Formula	Case	Theory	Remark	Total cross section for ionization by electron impact at 50 eV [Å²]	Total cross section for ionization by electron impact at 70 eV [Å²]	Total cross section for ionization by electron impact at 100 eV [Å²]	Total cross section for ionization by electron impact at 200 eV [Å²]	Total cross section for ionization by electron impact at 500 eV [Å²]	Total cross section for ionization by electron impact at 1000 eV [Å²]
gaseous WF2(NH2)	name: amidodifluorotungsten	binary-encounter-Bethe (BEB) theory on G0W0 levels//ωB97X-D3(BJ)	not checked against measurements; a ground state's spin is unsure	9.96	10.7	10.7	8.94	5.52	3.42
gaseous Bi(OMe)2	name: dimethoxobismuth	binary-encounter-Bethe (BEB) theory on G0W0 levels//ωB97X-D3(BJ)	not checked against measurements	14.0	14.7	14.3	11.4	6.69	4.06
gaseous Mo(CO)3(PMe3)	name: tricarbonyl(trimethylphosphine)molybdenum	binary-encounter-Bethe (BEB) theory on G0W0 levels//ωB97X-D3(BJ)	not checked against measurements	28.4	30.0	29.3	23.4	13.9	8.43
gaseous NbH2	name: niobium dihydride	binary-encounter-Bethe (BEB) theory on G0W0 levels//ωB97X-D3(BJ)	not checked against measurements	7.82	7.73	7.18	5.39	3.05	1.83
gaseous Ag(NH3)	name: amminesilver	binary-encounter-Bethe (BEB) theory on G0W0 levels//ωB97X-D3(BJ)	not checked against measurements	10.1	10.4	10.1	8.25	5.03	3.10
gaseous La(OMe)2	name: dimethoxolanthanum	binary-encounter-Bethe (BEB) theory on G0W0 levels//ωB97X-D3(BJ)	not checked against measurements	16.6	17.1	16.5	13.0	7.60	4.61
gaseous Ti(NH2)(NMe2)2	name: amidobis(dimethylamido)titanium	binary-encounter-Bethe (BEB) theory on G0W0 levels//ωB97X-D3(BJ)	not checked against measurements	23.8	25.1	24.4	19.4	11.4	6.94
gaseous TiO(OH)	name: hydroxooxotitanium	binary-encounter-Bethe (BEB) theory on G0W0 levels//ωB97X-D3(BJ)	not checked against measurements	7.58	8.22	8.28	7.00	4.35	2.70